{"compound": "C5 Mo1 Ti1 Zr3", "space_group": "Cm", "system": "neutral molybdenum-on-zirconium antisite (Mo_Zr) (site 1 of 3), 30-atom cell", "method": "hybrid DFT (HSE06)", "density of electronic states g(E) within roughly 0.4 eV on either side of the Fermi level [states/eV per atom]": 0.198}
{"compound": "Ba8 La1", "space_group": "I4/mmm", "system": "neutral barium-site vacancy (V_Ba) (next to 11 Ba and 1 La), 27-atom cell", "method": "WC", "density of electronic states g(E) within roughly 0.4 eV on either side of the Fermi level [states/eV per atom]": 1.453}
{"compound": "Cu2 Ge1 P2 Si1 Zr2", "space_group": "P-4m2", "system": "tungsten substituting for zirconium (W_Zr), 1 in 8", "method": "HISS", "density of electronic states g(E) within roughly 0.4 eV on either side of the Fermi level [states/eV per atom]": 0.197}
{"compound": "In2 Mn1 O6 Sn1", "space_group": "R-3", "method": "vdW-DF", "remark": "not the ground state", "density of electronic states g(E) within roughly 0.4 eV on either side of the Fermi level [states/eV per atom]": 0.159, "spin polarisation near the Fermi level [%]": 95.14, "maximum site-projected spin moment [Bohr magnetons]": 4.462}
{"compound": "Al4 Co1 Ni2 Pt1", "space_group": "P4mm", "method": "MS-B86bl", "density of electronic states g(E) within roughly 0.4 eV on either side of the Fermi level [states/eV per atom]": 0.406, "spin polarisation near the Fermi level [%]": 8.31, "maximum site-projected spin moment [Bohr magnetons]": 0.687}
{"compound": "As4 P1 Se3 Y8", "space_group": "R-3m", "system": "neutral yttrium-site vacancy (V_Y) (next to 3 As, 1 P and 2 Se), 32-atom cell", "method": "DFT-PBEsol", "density of electronic states g(E) within roughly 0.4 eV on either side of the Fermi level [states/eV per atom]": 0.195}
{"compound": "Hf5 N8 Sc3", "space_group": "R-3m", "method": "DFT (r2SCAN)", "density of electronic states g(E) within roughly 0.4 eV on either side of the Fermi level [states/eV per atom]": 0.249}
{"compound": "In1 La2 Mg1 N1", "space_group": "P4/mmm", "system": "cadmium substituting for magnesium (Cd_Mg), 1 in 6", "method": "DFT-PBEsol", "density of electronic states g(E) within roughly 0.4 eV on either side of the Fermi level [states/eV per atom]": 0.498}